First-principles data

[transition-state theory on optB88-vdW//r2SCAN+rVV10] OH-terminated amorphous HfO2 (6.7 OH nm⁻²), reaction O-H* + MoO2Cl2 → O-MoO2Cl* + HCl at a full inhibitor layer of 3-hexyne (bound by hexyne + H* → C6H11*; 2.5 per nm²), less one molecule per cell,, 1.19 nm² surface unit cell, gas-phase pressure of 10 Pa (remark: not checked against measurements; one patch of a glass that a learned potential made; with estimated vibrations): −k_B d ln k_des/d(1/T) of the gaseous product at 400 °C = 0.52 eV, log10(k_des/s⁻¹) of the gaseous product at 400 °C = 11.8